## Zr4CoGa (P4/mcc), (110) face, 9.2 Å film
DFT-HSE06 results
remark: doubtful: it includes the strain energy of another functional's geometry
specific surface energy: 1.70 J m⁻²

## ScCuSe2 (P-3m1)
MACE-MPA-0 (machine-learned potential) results
atomic volume: 19.7 Å³ per atom

## ordered BeS0.5Te0.5 (I-42d), As_{S}, 1 in 8
DFT-HSE06 results
calculated width of the largest electronic gap close to EF: 1.912 eV
calculated HOMO-LUMO gap: 0.000 eV
highest spin moment of any atom: 0.257 Bohr magnetons

## ZnNi2Se4 (I41/amd)
r2SCAN+SOC results
density of electronic states g(E) within roughly 0.4 eV on either side of the Fermi level: 0.623 states/eV per atom

## L12 VPt3, As_{V}, 25% As
LAK results
density of electronic states g(E) within roughly 0.4 eV on either side of the Fermi level: 0.778 states/eV per atom
spin polarization around the Fermi energy: 34.55 %
net spin magnetization integrated over the cell: 5.626 Bohr magnetons
highest spin moment of any atom: 1.707 Bohr magnetons

## Ca2Ru3CoGe4 (P-4m2), Os_{Ru} (site 1 of 3), 1 in 9
DFT-PBEsol results
remark: doubtful: it relaxed to a cell whose proportions differ from the given one's by over 8%
density of electronic states g(E) within roughly 0.4 eV on either side of the Fermi level: 0.595 states/eV per atom

## RhCu5 (Cmmm), (100) surface, 3.7 Å film
PET-MAD-S 1.6 (machine-learned potential) results
specific surface energy: 1.93 J m⁻²

## K2PbSSe (P21/m)
DFT-PBEsol results
speed of sound (shear waves, polycrystal): 1.351 km s⁻¹
ΘD (elastic): 136.8 K